Mo1 O2 S2 Tl2 in #15 by HSE -> mean distance between the thallium site and the 3 closest atoms 2.984 angstrom